First-principles data

According to r²SCAN+rVV10, the (001) surface of Sr5As4 (Cmce) (ending in 2 Sr over As) has a direction-averaged surface stress (tensile positive) of 0.1 N/m.
At the RPA+ on HSE06's orbitals level, interstitial C diffusion in corundum aluminium oxide (-2 charge state) (remark: this method missed its lab check) shows a ΔE_m for three-dimensional migration of 2.21 eV.